HSE06 on r2SCAN geometries run on InGaZnO₄ in a low-density amorphous state at 5.24 g/cm³, O atom (neighbours Ga at 1.86 Å (which has 3 O), Zn at 2.06 Å (5 O), Zn at 2.16 Å (4 O), In at 2.19 Å (5 O); 2.7 Å from the defect) at interstitial H (charge -1; as H on metal; nearest metals Ga at 1.6 Å, Ga at 2.5 Å, In at 2.7 Å, Ga at 3.2 Å and Ga at 3.8 Å) (remark: such values missed their lab check; a learned potential made the glass; usually not the lowest form at this charge) finished: electric quadrupole coupling constant C_Q of the O-17 nucleus = 4.88 MHz, ηQ = 0.38